[r²SCAN+rVV10] H-covered Si(110) with one adatom bound to each topmost Si, etch step H(g) → H (on the site's neighbour Si), with the surface's Si-Si parted (the first reaction of H• near the Si-Si chain bond of (*Si)(*SiH)2SiH), supercell cross-section 1.25 nm²: product Si-H bond length (new bond) = 1.49 Å